{"formula": "gaseous TaH4⁻", "case": "triplet, anion of: tantalum tetrahydride", "xc": "ωB97X-D3(BJ)", "distance from central Ta to ligand H [Å]": 1.851, "smallest angle between two Ta–H bonds at the same Ta atom [°]": 109, "maximum H-Ta-H angle [°]": 110}
{"formula": "gaseous TaH2Cl", "case": "name: chlorodihydridotantalum", "xc": "ωB97X-D3(BJ)", "distance from central Ta to ligand H [Å]": 1.786, "distance between Ta and Cl [Å]": 2.277, "Cl–Ta–H angle [°]": 123, "angle between two Ta–H bonds [°]": 114}
{"formula": "gas-phase formation of TaHBr₄ and AlH₂Br from TaBr₅ and AlH₃ via ligand exchange", "xc": "ωB97X-D3(BJ)", "length of the new tantalum–hydrogen bond in the first reaction product [Å]": 1.72, "MBO(Ta–H) for the new bond in the first product": 0.95, "charge on Ta in the first product from Hirshfeld population analysis [e]": 0.47, "r_Al–Br (new bond in product 2) [Å]": 2.25, "Mayer bond order (MBO) of the newly formed Al–Br bond in the second product": 1.18, "Al Hirshfeld charge (product 2) [e]": 0.49}
{"formula": "the gas-phase ligand exchange Ta(CH3)3Cl2 + AlH3 → TaH(CH3)3Cl + AlH2Cl", "xc": "ωB97X-D3(BJ)", "length of the new tantalum–hydrogen bond in the first reaction product [Å]": 1.75, "MBO(Ta–H) for the new bond in the first product": 0.96, "charge on Ta in the first product from Hirshfeld population analysis [e]": 0.65, "r_Al–Cl (new bond in product 2) [Å]": 2.10, "Mayer bond order (MBO) of the newly formed Al–Cl bond in the second product": 1.18, "Al Hirshfeld charge (product 2) [e]": 0.52}